Calculated properties

Formula  Case  Method  Remark  FS segregation energy with the solute in its most stable site on either fracture surface, substitutional site in bulk Ru as zero (negative = bound) [eV]
hcp-Ru STGB (112̄2)[11̄00] with In solute  one solute atom per 0.95 nm²  r²SCAN  not checked against measurements; the host has moments that may be an artifact  -2.73